Computed values

Within r²SCAN+rVV10, the (001) surface plane of Zr2Ti2C3 (C2/m) (10.5 Å slab) is found to have a computed band gap of 0.00 eV.

The (100) surface plane of PtGeS (Pca21) (5.9 Å slab) was studied in GGA-PBEsol, where its E_vac − E_CBM equals 4.74 eV.